First-principles data

| crystal | symmetry | case | lab value | theory | remark | result |
|---|---|---|---|---|---|---|
| wurtzite ZnTe | P63mc | (10-10) surface, 3.7 Å film | - | PBEsol | - | mean nearest-neighbour distance 2.568 Å; film thickness t from the outermost nuclear positions 1.906 Å; closest atom–atom distance 2.568 Å |
| hexagonal InGaSeTe | P-6m2 | - | - | PBE+D3(BJ) | - | cell length a 4.063 Å; lattice constant c 16.42 Å |
| orthorhombic SiO$_2$ (silicon dioxide) | Pna2$_1$ | (100) face, 10.2 Å film | - | PBEsol | - | mean nearest-neighbour distance 1.583 Å; film thickness t from the outermost nuclear positions 9.073 Å; closest atom–atom distance 1.532 Å |
| Pt2InAs | Pmn21 | (100) surface, 3.7 Å film | - | LDA | - | surface energy σ 1.02 J m-2 |
| orthorhombic TaMo$_5$ | Cmmm | (010) face, 20.2 Å film | - | PBEsol | doubtful | D(E) averaged from about 0.2 eV below to about 0.2 eV above E$_F$ 0.692 states/eV per atom |
| orthorhombic WMoS$_3$Te | Pmn2$_1$ | - | - | MACE-MPA-0+D3(BJ) (machine-learned potential) | without LO-TO splitting | highest optical phonon frequency at Γ 423 cm⁻¹ |
| β-magnesium silicide | - | (110) face, 9.0 Å film | - | WC | - | CBM depth below vacuum 3.36 eV |
| C15 ZrMo2 | Fd-3m | neutral Zr vacancy, 24-atom cell | - | PBE | - | D(E) averaged from about 0.4 eV below to about 0.4 eV above E$_F$ 0.861 states/eV per atom |
| rhombohedral RhCo | R-3m | (11-20) face, 5.2 Å film | - | PBEsol | - | work function Φ 4.62 eV |
| chalcopyrite silver indium diselenide | I-42d | (110) face, 4.3 Å film | - | r2SCAN | - | valence band maximum below the vacuum level 6.12 eV |
| cubic SrF2 | Fm-3m | - | - | HSE06@PBE | - | theoretical maximum bandgap in the neighbourhood of the Fermi energy 9.165 eV; theoretical energy separation between the highest filled and lowest empty states 9.165 eV |
| orthorhombic WMo | Cmmm | (010) face, 4.5 Å film | - | PET-OMat-S (machine-learned potential) | - | surface energy σ 2.84 J m-2 |
| orthorhombic WMoTe$_4$ | Pmn2$_1$ | - | - | PBE+D3(BJ) | - | formation energy per atom -0.17 eV atom⁻¹ |
| hexagonal BN (boron nitride) | P-6m2 | free-standing 2D crystal, 1 layer | - | rev-vdW-DF2 | - | valence band maximum below the vacuum level 5.97 eV |
| rhombohedral MgSnO$_3$ (magnesium metastannate) | R32 | Ga incorporated on the Sn sublattice (GaSn), 25% Ga | - | PBEsol | - | cell length a 5.209 Å; lattice constant c 14.09 Å; average nearest-neighbor distance at the 6-coordinate dopant site 2.029 Å; per-atom volume change ΔV/V$_0$ -2.434 % |
| cubic NiAs$_2$ (nickel diarsenide) | Fm-3m | (311) face, 8.8 Å film | bulk NiAs2 (β, rammelsbergite, marcasite type, Pnnm): band gap = 0.05 eV (ceramic, approximate thermal gap from 400-500 K data, sintered sample, resistivity versus temperature) | RPBE | - | theoretical band gap 0.00 eV |
| Pd2Cu3 | R-3m | - | - | EAM (force field) | - | frequency of the lowest Γ-point optical mode (negative values denote imaginary frequencies) 51.43 cm⁻¹ |
| monoclinic TaWSi$_4$ | C2/m | neutral Si-site vacancy (VSi) (next to 5 Si, 2 Ta and 3 W), 36-atom cell, from the pure elements | - | r2SCAN | doubtful: it includes the strain energy of another functional's geometry | ΔE$_f$ 2.87 eV |
| trigonal In$_2$GaN$_3$ | P3m1 | neutral Ga self-interstitial (Ga$_{i}$), 36-atom cell | - | PBEsol | doubtful | total magnetic moment per cell 0.005 Bohr magnetons; largest on-site spin moment 0.000 Bohr magnetons |
| monoclinic Mo$_3$Co$_3$SnGeSi$_2$ | Pm | - | - | r2SCAN+rVV10 | - | formation energy per atom -0.02 eV atom⁻¹ |
| rhombohedral InAl$_2$BSb$_4$ | R3m | (11-20) face, 8.4 Å film | - | LDA | - | CBM depth below vacuum 4.32 eV |
| orthorhombic Ta$_2$O$_5$ (tantalum(V) oxide) | Pmmn | (010) face, 19.7 Å film | Ta2O5 (phase not stated): electron affinity = 3.3 eV | PBEsol | - | CBM depth below vacuum 4.86 eV |
| cubic Sr$_2$TiSnO$_6$ | Fm-3m | - | - | PBE | - | cell volume per atom 13.1 Å³/atom |
| hexagonal Ti$_3$Al (trititanium aluminide) | P6$_3$/mmc | Ta incorporated on the Ti sublattice (TaTi), under -2.25% of biaxial strain in the (0001) plane, 1 in 18 | - | MACE-MPA-0 (machine-learned potential) | - | ΔE$_{sub}$ 0.24 eV |
| trigonal Sn$_4$GeS$_5$Se$_5$ | P3m1 | Cl incorporated on the S sublattice (ClS) (site 5 of 5), 20% Cl | - | PBE+D3(BJ) | - | cell length a 3.724 Å; lattice constant c 29.50 Å; average nearest-neighbor distance at the 3-coordinate dopant site 2.833 Å; per-atom volume change ΔV/V$_0$ 1.585 % |
| hexagonal SnGe | P6$_3$/mmc | (11-20) face, 9.7 Å film | - | PBE | doubtful: it includes the strain energy of another functional's geometry | surface energy σ 0.51 J m-2 |
| orthorhombic Ge$_3$Si$_7$ | Imm2 | - | - | PBE | doubtful: it includes the strain energy of another functional's geometry | formation energy per atom 0.02 eV atom⁻¹ |
| L10 PdPt | P4/mmm | - | - | PBEsol | - | D(E) averaged from about 0.2 eV below to about 0.2 eV above E$_F$ 1.887 states/eV per atom; avg. Fermi velocity v$_F$ 3.265 10⁵ m/s |
| H4AsF | P63mc | Se substituting for F, 1 in 6 | - | r2SCAN | doubtful: it includes the strain energy of another functional's geometry | ΔE$_{sub}$ 4.73 eV |
| LiF (lithium fluoride) | - | neutral O in an interstitial position (O$_{i}$), 32-atom cell | undoped LiF (Fm-3m): band gap = 14.0 eV (approximate value) | HSE06@PBE | doubtful | theoretical maximum bandgap in the neighbourhood of the Fermi energy 6.626 eV |
| trigonal Al$_3$PAs$_2$ | P3m1 | Ge incorporated on the P sublattice (GeP), under +1.2% of biaxial strain in the (0001) plane ({111} on the underlying cubic axes), 1 in 4 | - | PBEsol | - | cell length a 4.015 Å; lattice constant c 9.720 Å; average nearest-neighbor distance at the 4-coordinate dopant site 2.468 Å; per-atom volume change ΔV/V$_0$ 0.712 % |
| orthorhombic SiGe | Pnma | (001) face, 6.8 Å film, hydrogen-capped | - | PBE | - | slab thickness between the outermost non-H nuclei 4.496 Å; minimum pair distance r$_{min}$ (H atoms omitted) 2.375 Å |